* Ta/N co-substituted polar orthorhombic HfO2, Ta at 6.25% of the cation sublattice and N at 3.12% of the anion sublattice, fully relaxed (zero stress), one Hf30Ta2O62N2 SQS realization, single ferroelectric domain, Voigt axes 1 ∥ long lattice vector and 3 ∥ P counted from fluorite: HSE06 (remark: not checked against measurements) elastic stiffness constant C11 373 GPa, elastic stiffness constant C22 425 GPa, elastic stiffness constant C33 423 GPa, elastic stiffness constant C23 135 GPa, elastic stiffness constant C13 104 GPa, elastic stiffness constant C12 138 GPa
* wurtzite GaN co-doped with Mg (8.33% of cation sites) and Zr (8.33% of cation sites), (0001) film, +2% epitaxial strain, one Ga40Mg4Zr4N48 SQS supercell, single-domain state: r²SCAN (remark: not checked against measurements) elastic stiffness constant C11 289 GPa, elastic stiffness constant C12 106 GPa, elastic stiffness constant C13 95 GPa, elastic stiffness constant C33 283 GPa, elastic stiffness constant C44 90 GPa